Simulation summary

## Co0.25Mg0.75CrO4 (Cmcm), randomly mixed alloy
r2SCAN+U results
mixing energy: 0.1 meV/atom
interaction parameter: 0.003 eV per shared site
net spin moment: 0.00 μB/atom
density: 3.43 g/cm³
volume above Vegard's law: -0.1 %

## Hf0.5Np0.5N (Fm-3m), randomly mixed alloy
r2SCAN results
mixing energy: -4.2 meV/atom
interaction parameter: -0.034 eV per shared site
net spin moment: 0.85 μB/atom
density: 13.92 g/cm³
volume above Vegard's law: -1.0 %